Simulation summary

Calculations on orthorhombic NaCaCuCl4 (space group Pnma, #62) with r2SCAN yield an enthalpy of formation of -1.93 eV/atom.